{"compound": "CF3* → CF2* + F* on Ru(0001)", "method": "r2SCAN+rVV10//rev-vdW-DF2", "remark": "not checked against measurements", "energy change of the surface reaction, each species adsorbed on its own [eV]": -0.59}
{"compound": "bare Mo(110)", "system": "reaction Ru(EtCp)(NC4H4) → C11H12NRu* + H* (by C-H scission; Ru(EtCp)(NC4H4) = (ethylcyclopentadienyl)(pyrrolyl)ruthenium), 1.12 nm² cell", "method": "RPBE//r2SCAN+rVV10", "remark": "not checked against measurements", "energy of the adsorbed products relative to the separated reactants, with surface annealing [eV]": -2.21}